First-principles data

[r²SCAN+rVV10] B/P co-doped amorphous silica (3 B and 2 P per 14 Si, Si28B6P4O75 supercell), reaction P=O + H2 → P(H)-OH of one molecule with one P=O bond, at one 1.46 Å bond picked as typical, with the attacked P bonded to 4 O, and the double bond's O to 1 P, at the transition state (remark: the glass is a bond-switching model): net atomic charge on the attacked P (Bader) = 3.66 e, atoms-in-molecules (AIM) charge of the double bond's oxygen = -1.39 e, Bader charge on the attacking H atom of the molecule = -0.43 e, Bader charge of the transferred hydrogen = 0.46 e